Calculations on a Zn atom (with a share of the trapped electrons; neighbours O at 1.97, 1.98 and 2.09 Å; nearest metal In at 2.58 Å; 1.84 Å from the defect) at an O vacancy (charge 0; the missing O was bonded to 2 In and 2 Zn; nearest metals In at 1.7 Å, Zn at 1.8 Å, In at 2.4 Å, Ga at 3.0 Å and Zn at 3.5 Å) in amorphous form of InGaZnO4 with DFT (r2SCAN) (remark: not checked against measurements; a learned potential made the glass; includes a lasting rearrangement of the glass; with the core hole its sign may differ) yield an initial-state Zn 1s binding-energy shift (relative to its element's mean in the defect-free film) of 0.31 eV and an initial-state Zn 1s binding-energy shift (relative to the same atom without the defect) of 0.42 eV.